the (110) tetragonal Pd1 Ti1 surface (space group P4/mmm, tetragonal) (21.7 Å film) was studied in SCAN+rVV10, where its density of states within about 0.2 eV of the Fermi level equals 1.250 states/eV per atom.
Within r2SCAN+SOC, the (100) surface of Au8ZnAl2 (space group P-1) (9.0 Å film) (remark: doubtful: the cells may differ in a second way, such as a distortion that only some of them made, so their differences needn't come from the stated change) is found to have a density of states within about 0.2 eV of the Fermi level of 0.276 states/eV per atom.
Within DFT-PBEsol, the (100) orthorhombic Au3 In5 Sn1 surface (space group Imm2, orthorhombic) (9.2 Å film) (remark: doubtful) is found to have a density of states within about 0.2 eV of the Fermi level of 0.422 states/eV per atom.
Within r2SCAN+SOC, monoclinic N1 Ti1 Zr1 (space group C2/m, monoclinic) is found to have a density of states within about 0.2 eV of the Fermi level of 0.760 states/eV per atom.
the (112̄0) hexagonal As1 C2 In1 V4 surface (space group P6̄m2, hexagonal) (6.0 Å film) was studied in DFT-PBEsol, where its density of states within about 0.2 eV of the Fermi level equals 0.935 states/eV per atom.
Within HISS, the (010) surface of YNb2O6 (space group C2/m) (5.7 Å film) is found to have a density of states within about 0.2 eV of the Fermi level of 0.204 states/eV per atom.
Sc2Pt2Ga3Al (space group Cm) was studied in r2SCAN+SOC, where its density of states within about 0.2 eV of the Fermi level equals 0.354 states/eV per atom.
Within DFT (r2SCAN), the (100) tetragonal Ga1 Ir1 Zr4 surface (space group I422, tetragonal) (6.6 Å film) is found to have a density of states within about 0.2 eV of the Fermi level of 0.865 states/eV per atom.
Within DFT (r2SCAN), orthorhombic Fe1 Nb8 (space group Fmmm, orthorhombic) is found to have a density of states within about 0.2 eV of the Fermi level of 0.946 states/eV per atom.
Within hybrid DFT (HSE06), orthorhombic Fe2 Pt3 (space group Fdd2, orthorhombic) is found to have a density of states within about 0.2 eV of the Fermi level of 0.335 states/eV per atom, a spin polarisation near the Fermi level of -26.23 % and a largest spin moment on one atom of 3.602 μB.
Within hybrid DFT (HSE06), the (001) monoclinic Ge1 Pt1 Sb1 surface (space group P2₁/c, monoclinic) (5.8 Å film) is found to have a density of states within about 0.2 eV of the Fermi level of 0.161 states/eV per atom.
the (101̄1) trigonal Ag2 Pt1 surface (space group P3̄m1, trigonal) (4.6 Å film) was studied in DFT-PBEsol, where its density of states within about 0.2 eV of the Fermi level equals 0.480 states/eV per atom.
trigonal Ga3 N1 P1 Sb1 (space group P3m1, trigonal) was studied in v2-sregTM, where its density of states within about 0.2 eV of the Fermi level equals 0.160 states/eV per atom.
Within TM, the (111) Cu3Au-type Pt₃In surface (9.2 Å film) is found to have a density of states within about 0.2 eV of the Fermi level of 0.911 states/eV per atom.
The (11-20) surface of La2Sc3 (space group R-3m) (5.1 Å film) was studied in hybrid DFT (HSE06), where its density of states within about 0.2 eV of the Fermi level equals 1.129 states/eV per atom.
A (112̄0) thin film of Al6 Cu3 Ir1 (about 8 Å thick, with Ga for the outermost Al) was studied in DFT-PBEsol, where its density of states within about 0.2 eV of the Fermi level equals 0.273 states/eV per atom.
Within hybrid DFT (HSE06), the (311) Pd surface (5.8 Å film) is found to have a density of states within about 0.2 eV of the Fermi level of 1.035 states/eV per atom.
the (110) tetragonal Ni5 Ti3 surface (space group P4/mmm, tetragonal) (10.8 Å film) was studied in WC, where its density of states within about 0.2 eV of the Fermi level equals 0.753 states/eV per atom.
Within HISS, a (010) thin film of Ni2 Sc2 Zn1 (about 8 Å thick (on the ordered crystal's own axes)) is found to have a density of states within about 0.2 eV of the Fermi level of 0.567 states/eV per atom.
Within DFT (LDA), a (100) thin film of Au2 Cu8 Ge1 (about 13 Å thick (on the ordered crystal's own axes), with Pt for the outermost Au) is found to have a density of states within about 0.2 eV of the Fermi level of 0.344 states/eV per atom.
Within DFT (LDA), the (110) tetragonal ordered Mg₂In₂.₅Ga₀.₅ surface (space group P4/mmm, tetragonal) (9.1 Å film) is found to have a density of states within about 0.2 eV of the Fermi level of 0.443 states/eV per atom.
Within DFT (LDA), the (100) tetragonal In1 Sc1 Sr1 surface (space group P4/nmm, tetragonal) (7.4 Å film) is found to have a density of states within about 0.2 eV of the Fermi level of 1.043 states/eV per atom.
the (101̄0) hexagonal Al1 Pt5 surface (space group P6̄2m, hexagonal) (4.1 Å film) was studied in r2SCAN+SOC, where its density of states within about 0.2 eV of the Fermi level equals 1.375 states/eV per atom.
the (001) tetragonal C3 Ta2 Zr1 surface (space group I4/mmm, tetragonal) (6.8 Å film) was studied in DFT-PBEsol (remark: doubtful), where its density of states within about 0.2 eV of the Fermi level equals 0.264 states/eV per atom.